Simulation summary

CsTaP₂O₈ [C2/m] by r2SCAN => ΔEf -2.7 eV/atom
YNiZnSi₂ [I4̄m2], (100) surface plane, 3.9 Å thin film by PBEsol => surface energy 1.7 J/m²
Y₂Cu₆Al [P3̄m1], (101̄0) surface plane, 13.9 Å thin film by HSE06 (remark: doubtful: it includes the strain energy of another functional's geometry) => surface energy 1.3 J/m²
InGaAlSb₃ [P3m1], neutral fluorine interstitial (Fᵢ), 36-atom supercell, referenced to the pure elements by SevenNet-0 (machine-learned potential) => E_form -3.1 eV
IrZnIn₂ [P6₃/mmc], neutral indium vacancy defect (Vac_{In}), 32-atom simulation cell by r2SCAN => D(E) averaged from about 0.4 eV below to about 0.4 eV above EF 0.301 states/eV per atom
Ba2Pt [R-3m], (11-20) surface, 9.0 Å film by PBEsol => surface energy 0.6 J/m²
Co2Se3 [R-3c] by SevenNet-0 (machine-learned potential) => ΔEf -0.3 eV/atom
Ni₂Al₉ [P2₁/c], mercury atom occupying an aluminum lattice site (Hg_{Al}) (site 5 of 5), 1-in-36 replacement by rev-vdW-DF2 => D(E) averaged from about 0.4 eV below to about 0.4 eV above EF 0.325 states/eV per atom
MgZn₂WN₄ [I4̄2m], (100) surface plane, 11.7 Å thin film by HISS => electron affinity χ 5.1 eV
TiCoNiCu [Pmmm], gold atom occupying a copper lattice site (Au_{Cu}), 1-in-8 replacement by vdW-DF2 => D(E) averaged from about 0.4 eV below to about 0.4 eV above EF 0.492 states/eV per atom
LiY [Cmmm] by r2SCAN (remark: doubtful: the cell and its end members may not have kept one structure) => ΔE_mix vs. P63/mmc Li and P63/mmc Y 134.8 meV per atom
Ni₂Al₅, slab cut parallel to the (001) plane, ca. 10 Å thick, outermost aluminum exchanged for indium by HSE06 => calculated Eg 0.0 eV
U₂Ir₂In [P4/mbm], (100) surface plane, 7.6 Å thin film by PBEsol => WF 3.3 eV
Ga₈Al₃ [C2/m], (100) surface plane, 4.3 Å thin film by r2SCAN => mean nearest-neighbour distance 2.771 Å, slab thickness between the outermost nuclei 3.364 Å, min. internuclear distance 2.707 Å
Nb₂VPd₉ [P4/mmm], neutral palladium vacancy defect (Va_{Pd}) (site 1 of 4), 24-atom supercell, referenced to the pure elements by MACE-MPA-0 (machine-learned potential) => E_form 2.1 eV
BiInSb₂Se₆ [Cm], freestanding sheet, 2-layer-thick film by SCAN+rVV10 (remark: doubtful) => electron affinity χ 4.7 eV
NbMo₆ [R3̄], (101̄0) surface plane, 6.8 Å thin film by r2SCAN => mean nearest-neighbour distance 2.620 Å, slab thickness between the outermost nuclei 5.818 Å, min. internuclear distance 2.533 Å
LiFeAs₂O₇ [C2], bismuth atom occupying an arsenic lattice site (Bi_{As}), 1-in-6 replacement by HSE06 (remark: doubtful: it includes the strain energy of another functional's geometry) => ΔE_sub 3.0 eV
IrAsTe [Pmn2₁], neutral iridium vacancy defect (Vac_{Ir}), 24-atom supercell, referenced to the pure elements by HSE06 (remark: doubtful: it includes the strain energy of another functional's geometry) => E_form 4.2 eV
ordered W₀.₂₅Mo₀.₇₅Se₁.₅Te₀.₅ [P6̄m2], neutral xenon interstitial (Xeᵢ), 36-atom supercell, referenced to the pure elements by rev-vdW-DF2 (remark: doubtful: it includes the strain energy of another functional's geometry) => E_form 2.9 eV
Bi₃SbS₃Te₃ [Cm], neutral tellurium antisite on the sulfur site (Te_{S}) (next to 3 Bi and 3 Sb), 30-atom simulation cell by LDA => calculated largest gap near EF 0.568 eV, calculated highest occupied to lowest unoccupied eigenvalue gap 0.568 eV
Ti₂PtNi₂ [P4/mbm] by PBEsol => ΔEf -0.7 eV/atom
Co₂Ni₃Al₂ [C2/m] by WC => D(E) averaged from about 0.2 eV below to about 0.2 eV above EF 0.890 states/eV per atom, near-EF spin polarization -40.05 %, maximum atom-resolved spin moment 1.320 Bohr magnetons
TiO [P6̄2m] by r2SCAN+D3(BJ) => D(E) averaged from about 0.4 eV below to about 0.4 eV above EF 0.171 states/eV per atom
MgCdS2 [P-4m2], Au substituting for Mg, 1 in 8 by DSH (remark: doubtful) => calculated largest gap near EF 1.743 eV
In₂GaAl₃Sb₆ [Pm], arsenic atom occupying an antimony lattice site (As_{Sb}) (site 4 of 6), 1-in-24 replacement by r2SCAN+rVV10 => ΔE_sub -0.4 eV
Y₅PdCu₄ [P4/mmm], neutral yttrium vacancy defect (Vac_{Y}) (site 3 of 3), 40-atom simulation cell by HSE06 => D(E) averaged from about 0.4 eV below to about 0.4 eV above EF 0.552 states/eV per atom
Ba2AgZn3 [Fmmm] by r2SCAN+SOC => D(E) averaged from about 0.4 eV below to about 0.4 eV above EF 0.697 states/eV per atom
CoCu [Pmma] by r2SCAN => cell volume per atom 11 Å³ per atom
ScPtIn₂ [I4/mmm], (100) surface plane, 4.5 Å thin film by r2SCAN+SOC (remark: doubtful) => D(E) averaged from about 0.2 eV below to about 0.2 eV above EF 0.686 states/eV per atom
Ta₅Cr [Cmmm], (010) surface plane, 13.6 Å thin film by WC => D(E) averaged from about 0.2 eV below to about 0.2 eV above EF 1.250 states/eV per atom
VO, slab cut parallel to the (112̄0) plane, thickness t ≈ 9 Å by PBEsol (remark: doubtful) => D(E) averaged from about 0.2 eV below to about 0.2 eV above EF 0.650 states/eV per atom, near-EF spin polarization 21.90 %, maximum atom-resolved spin moment 1.062 Bohr magnetons